Calculated properties

trigonal NiRuF6 (#149), -2% axial strain in the [1-100] direction by MACE-MPA-0 (machine-learned potential) => V/N 12.0 Å^3/atom
Hg2Zn5S5Se2 (R3m) by HSE06 => V/N 22.5 Å^3/atom